First-principles data

HfO2 on (001)-oriented Si, Hf atom (bonded to 6 O at 2.00 to 2.21 Å; 3.8 Å from the defect's centre; 5.6 Å into the amorphous HfO2 from the interface) at an O vacancy (charge 0; 6.6 Å into the amorphous HfO2 from the interface) in a stack by PBEsol ΔSCF on HSE06 geometries (remark: atoms' shifts narrowly missed their lab check; one small model of the interface; the frozen core made Hf's shifts 21% too large in test molecules) -> Hf 4f binding energy shift relative to the average inside the defect-free amorphous HfO2 -0.41 eV, ΔE_init(Hf 4f) relative to the mean binding energy inside defect-free a-HfO2 -0.40 eV, Hf 4f final-state shift, referenced to the mean peak position in the interior of the pristine amorphous HfO2 -0.01 eV